PBEsol on HSE06 geometries gives Ni replacing Zr (Ni_Zr) in monoclinic ZrO2 [P21/c, monoclinic] (charge -1, spin 1/2, about C1 symmetry, nucleus: Ni with 6 O at 1.86 to 2.19 Å, part of the defect and with the most spin) (remark: transition-metal guests' couplings missed their lab check; much of the isotropic part may be the PAW potential's error; the orbital term is left out, and may be large) an isotropic ⁶¹Ni hyperfine interaction of 28.7 MHz.